[HSE06] RbMgSb [P4/nmm, no. 129], neutral Sb on the Mg site, cell size N_atoms = 48: calculated largest Eg near the Fermi energy = 1.111 eV, calculated E_gap (HOMO-LUMO) = 0.000 eV
[DD-r²SCANH] ordered In0.25Ga0.25Al0.5P [P222_1, no. 17], Si incorporated on the P sublattice (next to 4 Al), 1/16 substitution: calculated largest Eg near the Fermi energy = 1.564 eV, calculated E_gap (HOMO-LUMO) = 0.000 eV, largest atomic spin magnetic moment = 0.233 μB
[HSE06] Ca3MgO4 [Pmmm]: calculated largest Eg near the Fermi energy = 5.636 eV, calculated E_gap (HOMO-LUMO) = 5.636 eV
[HSE06] HfTi2Pt4Sb4 [I-42m, no. 121]: calculated largest Eg near the Fermi energy = 1.474 eV, calculated E_gap (HOMO-LUMO) = 1.474 eV